Crystal & Space group & System & Functional & Enthalpy of solution of S substituting for C [eV] & ΔH$_{sol}$(S on C site) at saturation [eV] & Change in supercell volume on replacing one carbon atom with sulfur [Å³] \\
\hline
GaZr$_{2}$C & P6$_{3}$/mmc, #194 & S at infinite dilution & r2SCAN & -2.44 & 1.15 & 7.9 \\
TiV2C & Cmcm & dilute S solute & r2SCAN & -3.02 & 0.22 & 7.4 \\
Nb$_{2}$HfC$_{2}$ & Immm, #71 & S at infinite dilution & r2SCAN & -1.01 & 2.23 & 8.8 \\
Ta$_{5}$ZrC$_{6}$ & C2/m, #12 & S at infinite dilution & r2SCAN & 0.66 & 2.80 & 10.5 \\